We ran r2SCAN meta-GGA on a dilute solid solution of aluminum in CuAu-I-type MnPt (remark: it replaces Mn; with a chemical potential of -1.23 eV for the replaced atom) and found that its dissolution energy from the elemental solute is -1.61 eV. We ran r2SCAN meta-GGA on a dilute solid solution of tin in hexagonal ThAuSi (space group No. 187) (remark: it replaces Si; with a chemical potential of -1.19 eV for the replaced atom) and found that its dissolution energy from the elemental solute is -0.54 eV. When a dilute solid solution of iron in white tin (Sn) is calculated with r2SCAN meta-GGA (remark: it replaces Sn), the dissolution energy from the elemental solute is 1.34 eV, the volume difference relative to the pure host is -12.6 Å³ per solute atom and the solute magnetic moment is 3.1 Bohr magnetons. We ran r2SCAN meta-GGA on dilute Nb on the Ta site in θ-TaN (remark: with a chemical potential of -1.59 eV for the replaced atom) and found that its dissolution energy from the elemental solute is -1.60 eV. We ran r2SCAN meta-GGA on a dilute solid solution of vanadium in trigonal MnFeGe (space group No. 164) (remark: it replaces Mn; with a chemical potential of -0.34 eV for the replaced atom) and found that its dissolution energy from the elemental solute is -0.58 eV. When a dilute solid solution of calcium in tetragonal TiVMn2 (space group No. 123) is calculated with r2SCAN meta-GGA (remark: it replaces Ti; with a chemical potential of -0.21 eV for the replaced atom), the dissolution energy from the elemental solute is 2.83 eV. When a dilute solid solution of tantalum in ε1-Cu3Ge is calculated with r2SCAN meta-GGA (remark: it replaces Cu; with a chemical potential of 0.0 eV for the replaced atom), the dissolution energy from the elemental solute is 0.72 eV. We ran r2SCAN meta-GGA on a dilute solid solution of lanthanum in L12 CrPt3 (remark: it replaces Cr; with a chemical potential of -1.19 eV for the replaced atom) and found that its dissolution energy from the elemental solute is -1.87 eV.